Calculated properties

hydroxylated monoclinic HfO2(-111), with 2.3 terminal OH and 2.3 bridging OH per nm², surface Hf atom (bonded to 6 O, and to O of the adsorbate; 1.6 Å below the adsorbate-free surface's top heavy atom) beside the adsorbed product of the step O-SiMe2(NMe2)* + H2O → O-SiMe2(OH)* + HNMe2 (earlier: SiMe2(NMe2)2 binds at O-H and loses NMe2 as HNMe2), coverage 0.76 per nm²; r²SCAN ΔSCF on r²SCAN+rVV10 geometries (remark: its lab check passed, but had no case like this; its calibration, in a metal, may not carry over; the product may have lower forms; less sure for a transition metal in a compound); core-level Hf 4f7/2 binding energy (from the vacuum level of the adsorbate-free surface, calibrated to one measured line): 21.58 eV